With RPBE, we obtain for Ag2MnV3O8 (space group R3m) (remark: not the ground state) a largest local magnetic moment (spin contribution) of 4.207 μB.
Calculations on α-CoSO4 (3 GPa) with hybrid DFT (HSE06) yield a largest local magnetic moment (spin contribution) of 2.620 μB. As measured, CoSO4 (CrVO4 type, Cmcm) at ambient pressure has an ordered moment of 3.3 μB (for Co).
With DFT-PBE, we obtain for Ca2MnZn2Ga9 (space group C222) a largest local magnetic moment (spin contribution) of 3.310 μB.
Calculations on KMnZrF7 (space group Cmcm) with DFT (r2SCAN) yield a largest local magnetic moment (spin contribution) of 4.640 μB.
With DFT (r2SCAN), we obtain for Cr2W2O9 (space group Fddd) a largest local magnetic moment (spin contribution) of 2.760 μB.
Calculations on VTaO4 (space group I41md) with PBE+U yield a largest local magnetic moment (spin contribution) of 1.900 μB.
Calculations on Sc2FeBiO6 (space group R3) with DFT-PBE yield a largest local magnetic moment (spin contribution) of 3.776 μB and a directionally averaged hole effective mass (harmonic mean) of 2.715 m₀.
Calculations on K2Nb4V2O13 (space group C2/m) with DFT (r2SCAN) yield a largest local magnetic moment (spin contribution) of 2.380 μB.
With r²SCAN+rVV10, we obtain for cubic perovskite NdAlO3 (space group Pm-3m) (keeping the GdAlO3 lattice) a largest local magnetic moment (spin contribution) of 2.714 μB.
With DFT-PBE, we obtain for NaCoF4 (space group Cmmm) (under biaxial strain of -1% in the (001) plane) a largest local magnetic moment (spin contribution) of 3.195 μB.
Calculations on a 2D slab of CoTiO2Br2 with DFT-PBEsol yield a largest local magnetic moment (spin contribution) of 2.333 μB, a near-Fermi-level density of states (DOS, window half-width ≈ 0.2 eV) of 0.396 states/eV per atom and a near-EF spin polarization of -80.52 %.
Calculations on H2MnO2 (space group C2/m) (uniaxial strain ∥ [100]: +2%) with LAK yield a largest local magnetic moment (spin contribution) of 4.557 μB. Experiment gives unstrained H2MnO2 (trigonal, P-3m1) an ordered moment of 4.9 μB (for Mn, 4.2 K).
With DFT-PBE, we obtain for Sr2RuSnO6 (space group I4/m) (remark: not the ground state; doubtful) a largest local magnetic moment (spin contribution) of 1.077 μB.
Calculations on RbCoZrF7 (space group Cmcm) with DFT (r2SCAN) yield a largest local magnetic moment (spin contribution) of 2.770 μB.
With hybrid DFT (HSE06), we obtain for CoCl2 (space group P-3m1) a largest local magnetic moment (spin contribution) of 2.668 μB. Measurements on CoCl2 (rhombohedral, R-3m) find an ordered moment of 3.1 μB (for Co, neutron diffraction).
With rev-vdW-DF2, we obtain for BiCoO2S (space group Pmm2) (1.5 GPa) a largest local magnetic moment (spin contribution) of 1.716 μB.